Calculated properties

## MgZrPd2 (P63/mmc)
DFT (r2SCAN) results
heat of formation: -0.7 eV/atom

## MoNbTe4 (Amm2)
rev-vdW-DF2 results
DOS within ~0.2 eV of EF: 0.622 states/eV per atom

## CdSiF6 (R-3)
AM05 results
heat of formation: -2.8 eV/atom

## CoRu7 (Fm-3m), +0.8% biaxial strain in the (001) plane
hybrid DFT (HSE06) results
theoretical band gap Eg: 0.0 eV

## ThCr2Si2-type Rh2BaAs2, +2% uniaxial strain along [001]
WC results
DOS within ~0.2 eV of EF: 0.642 states/eV per atom
strain energy Es: 1.466 meV per atom
uniaxial normal stress (compression negative): 1.260 GPa

## ZnGeF6 (P-31c)
DFT (r2SCAN) results
median photon energy hν for optical transitions: 14.60 eV

## CuCo (P-3m1)
PET-OMat-S (machine-learned potential) results
remark: without LO-TO splitting
maximum zone-center phonon frequency (no LO-TO splitting): 267 cm^-1

## MnAu2 (I4/mmm)
r2SCAN+SOC results
DOS within ~0.2 eV of EF: 0.327 states/eV per atom
maximum local spin moment: 4.114 μ_B
maximum on-site orbital magnetic moment (absolute value): 0.011 μ_B
measured: ordered moment 3 μB (CaC2 type, for Mn)

## CrAsSe4 (C2/m), spins 120° spiral
rev-vdW-DF2 results
maximum local spin moment: 2.291 μ_B
relative energy (ferromagnetic start = 0): 104.4 meV per Cr atom

## MnCrV2 (Fm-3m)
MACE-MPA-0 (machine-learned potential) results
heat of formation: -0.2 eV/atom

## Ir3Sc4 (R-3m), +0.5% uniaxial strain along [11-20]
DFT (r2SCAN) results
V/N: 19 Å³/atom

## CuNbMo14 (Cmmm), at 6 GPa
MACE-MPA-0 (machine-learned potential) results
V/N: 15 Å³/atom

## Pd2NiCo (P-6m2)
hybrid DFT (HSE06) results
net magnetic moment μ: 1.0 μ_B/atom

## Al5RuCuCo2Pt (Cm), -1.5% uniaxial strain along [010]
DFT (r2SCAN) results
unit-cell parameter a: 12.07 Å
b lattice parameter: 3.947 Å
cell length c: 6.900 Å
mass density: 7.388 g/cm³
⟨dNN⟩: 2.439 Å
distance from aluminum to the closest atom in its first coordination shell: 2.351 Å

## BaSrHf2O6 (P4/mmm)
r2SCAN+rVV10 results
V/N: 14 Å³/atom

## TaCo6Ti5 (Cmmm)
DFT (r2SCAN) results
remark: doubtful
net magnetic moment μ: 0.5 μ_B/atom

## VAuF6 (R-3)
DFT (r2SCAN) results
remark: doubtful: two programs disagree under PBEsol
⟨dNN⟩ (Au site, 6-fold coordination): 2.375 Å

## Al4P3As (R3m)
DFT (r2SCAN) results
me*: 0.32 m_e

## Co3P2O8 (Cmce)
DFT-PBEsol results
net magnetic moment μ: 0.7 μ_B/atom

## InCuPtHf (F-43m)
hybrid DFT (HSE06) results
theoretical band gap Eg: 0.0 eV

## Al4Ni2IrPt (Pmm2)
DFT (r2SCAN) results
heat of formation: -0.8 eV/atom

## CdAgCsS2 (I-4m2)
mBJ results
me*: 0.36 m_e

## Be3Zn3Se5Te (P3m1)
DFT-PBEsol results
remark: doubtful
εs: 9

## Hg7Se5Te2 (R3m), +1.5% biaxial strain in the (0001) plane
DFT (r2SCAN) results
theoretical band gap Eg: 0.0 eV

## ilmenite NbLiO3, +1.5% uniaxial strain along [1-100]
DFT-PBEsol results
remark: doubtful
me*: 2.35 m_e

## Ni4Pd3 (I4/mmm), on the lattice of Ni4Ag3
DFT (r2SCAN) results
DOS within ~0.2 eV of EF: 0.865 states/eV per atom
DOS spin polarization near EF: -62.55 %
maximum local spin moment: 0.930 μ_B

## InLa3Ba3O9 (R3)
SevenNet-l3i5 (machine-learned potential) results
bulk modulus B0: 89 GPa

## Ge3H12AlN (R3m)
r2SCAN+rVV10 results
mass density: 2.196 g/cm³
⟨dNN⟩: 1.566 Å
unit-cell parameter a: 10.22 Å
cell length c: 6.798 Å
⟨dNN⟩ (Ge site, 3-fold coordination): 1.519 Å

## TaNbN (P4/nmm)
optB88-vdW results
DOS within ~0.2 eV of EF: 0.588 states/eV per atom

## C18H10Cl2P2 (P21/c)
r2SCAN+D3(BJ) results
remark: doubtful
reciprocal of the direction-averaged inverse hole effective mass: 8.208 m_e

## SnO (Pmn21)
rev-vdW-DF2 results
reciprocal of the direction-averaged inverse hole effective mass: 0.884 m_e

## Pb2SSe, atomically thin sheet, +0.8% biaxial strain in its plane
DFT-PBEsol results
remark: doubtful
reciprocal of the direction-averaged inverse hole effective mass: 0.173 m_e